Calculated properties

Compound & Space group & Method & Result \\
\hline
Si$_{2}$O$_{3}$Cl$_{2}$ & P321 & DFT-HSE06 & calculated E$_{g}$^dir 7.29 eV \\
Sr$_{2}$Lu$_{6}$O$_{11}$ & P1 & DFT-HSE06 & calculated band gap E$_{g}$ 5.29 eV \\
CaCu2SiS4 & Pc & DFT-r2SCAN & enthalpy of formation -0.96 eV per atom \\
cubic perovskite rubidium lead trichloride & Pm$\bar{3}$m & DFT-HSE06 & calculated E$_{g}$^dir 2.65 eV \\